Computed values

HSE06 hybrid DFT predicts that ordered In0.5Al1.5S3 (I4_1/amd, no. 141) has a net magnetic moment μ of 0.00 μ_B/atom.

r2SCAN meta-GGA predicts that Mg2VN3 (C2/m, no. 12) has an average volume per atom of 9.4 Å3/atom.

r2SCAN meta-GGA predicts that Sn2GeTe3 (P31) has a r2SCAN-BTE phonon thermal conductivity at 300 K, maximised over all directions of 1.30 W m⁻¹ K⁻¹.

r2SCAN+rVV10 predicts that ZnInAsTe (R3m, no. 160) (temperature: 300) has a r2SCAN-BTE phonon thermal conductivity at 300 K, maximised over all directions of 13.15 W m⁻¹ K⁻¹, a mean κ_lat at 300 K with no phonon–isotope scattering (r2SCAN phonon BTE) of 12.60 W m⁻¹ K⁻¹, a four-phonon (4ph) share of scattering among the phonons responsible for heat transport at 300 K from the Peierls–Boltzmann equation in r2SCAN of 16.0 %, a Λ50 at 300 K (phonon BTE, r2SCAN) of 197.7 nm, a κL along a at 300 K (BTE, r2SCAN) of 13.15 W m⁻¹ K⁻¹ and a lattice contribution to the thermal conductivity along b at 300 K (Boltzmann transport, r2SCAN meta-GGA) of 13.15 W m⁻¹ K⁻¹.

r2SCAN+rVV10 predicts that TmAgPo2 (P-3m1) has a mass density of 9.68 g/cm3 and an energy relative to competing phases of 34 meV atom⁻¹.

r2SCAN, for the best-conducting or the mean polarisation predicts that α-Ta5Si3 (I4/mcm, no. 140) (wavelength: 633, thickness: 10) (remark: above a zero of ε1 at 1.79 eV that is too damped to count) has a lowest plasmon excitation energy (polarization-averaged or polarized along the best-conducting direction) of 20.97 eV.

HSE06 hybrid DFT predicts that KScBr4 (P2/c) has a net magnetic moment μ of 0.00 μ_B/atom.

r2SCAN+rVV10 predicts that Ag3NOF10 (P1, no. 1) has a net magnetic moment μ of 0.00 μ_B/atom.

HSE06 hybrid DFT predicts that VS2 (I-4m2, no. 119) has a calculated minimum vertical gap between the valence and conduction bands of 0.48 eV.

r2SCAN+D4 predicts that HfNbBi2 (Amm2, no. 38) has a bulk modulus B of 106 GPa.

r2SCAN meta-GGA gives ZnMnS2 (P-4m2) a ΔEf of -1.05 eV per atom.

r2SCAN meta-GGA predicts that Nb2CH (R-3m) has a shear modulus G of 118 GPa and a tensile modulus of 304 GPa.

r2SCAN+U gives Cs4Cu2HgO4 (C2/m, no. 12) a mass density of 5.37 g/cm3 and an energy relative to competing phases of 38 meV atom⁻¹.

linear response in r2SCAN predicts that Sc4Nb5C4N5 (P-3m1) (spin-orbit: if heavy) has an electron-phonon coupling constant λ of 0.98.

r2SCAN meta-GGA gives LiSi11B6 (Pmna, no. 53) a TDDFT absorption depth at 30.4 nm of 174.1 nm, a TDDFT absorption depth at 58.4 nm of 37.5 nm, a TD-DFT reflectivity R at λ = 30.4 nm of 0.25 % and a TD-DFT reflectivity R at λ = 58.4 nm of 7.1 %.

r2SCAN meta-GGA gives Be2Mn2Al3Rh5Se16 (P2/m, no. 10) a minimum Grüneisen parameter of zone-center modes above 50 cm⁻¹ of -0.34, a Gruneisen parameter of the highest-frequency Gamma-point phonon of 1.67, a pressure coefficient of the highest zone-center phonon frequency of 8.36 cm⁻¹ per GPa, a frequency of the highest optical mode at q = 0 neglecting LO–TO splitting of 426 cm⁻¹, a pressure coefficient of the highest-frequency Raman mode of 9.13 cm⁻¹ per GPa and a blueshift of the highest-frequency Raman-active mode under 1% linear compression of 23.4 cm⁻¹.